## Ge6SnSi [Pm]
RPBE results
mixing energy relative to Ge₃Si and Ge₃Sn in the Pmn21 structure: 22.71 meV per atom